DFT results

* SrScInSnO6 in R3: r2SCAN+D3(BJ)-ATM lowest q = 0 optical phonon frequency ν_opt (minus sign if imaginary) 123.0 1/cm, orientationally averaged electronic relative permittivity εr,∞ 4.039, long-wavelength index of refraction (isotropic average) 2.010, refractive index difference ne − no -0.068
* Sr2PbO4-type Cd2SnO4: r2SCAN meta-GGA E_f -1.5 eV per atom
* Co2Pd5Pt in I4/mmm: DFT (PBEsol) net spin moment 0.8 μB/atom
* ordered Ti0.5Zr0.5B2 in P6/mmm: DFT-LDA density of states N(E) averaged over approximately EF ± 0.2 eV 0.130 states/eV per atom
* MgTaAu2 in P4/mmm, at the lattice parameters of MgTaIr2: HSE03 density of states N(E) averaged over approximately EF ± 0.2 eV 0.490 states/eV per atom, average electron speed at the Fermi level 7.181 10⁵ m/s
* La2NbVO8 in I-4m2: HSE06 hybrid DFT (remark: doubtful: it includes the strain energy of another functional's geometry) enthalpy of mixing ΔH_mix from the I41/amd end members LaVO4 and LaNbO4 1.705 meV per atom
* Hf4ZrRh in P4/mmm: PBEsol+DMFT largest local d moment surviving at long times in the paramagnet 0.058 μ_B, maximum short-time (τ = 0) d-shell moment 1.225 μ_B, m*/m_band 1.012
* wolframite-type GaTaO4, +2.4% (001) biaxial strain: B3LYP calculated minimum vertical band gap 5.466 eV, energy relative to the unstrained structure 12.45 meV per atom, average in-plane stress (σxx + σyy)/2 (tensile > 0) 7.162 GPa